DFT results

MoF6-adsorbed hydroxylated wurtzite ZnO(0001) slab with 5.6 bridging OH/nm² (coverage 0.92 per nm², intact) was studied in r2SCAN+rVV10 (remark: partly dissociated, with a bond stretched by over 18%; the slab has an unscreened polarization field; a bond of the surface opens), where its shortest adsorbate–surface F–Zn distance equals 2.15 Å, its shortest adsorbate–surface Mo–O distance equals 1.71 Å, its shortest H-bond distance r(H···F), surface O-H donor equals 1.69 Å and its largest Δr(Mo–F) upon adsorption equals 0.349 Å.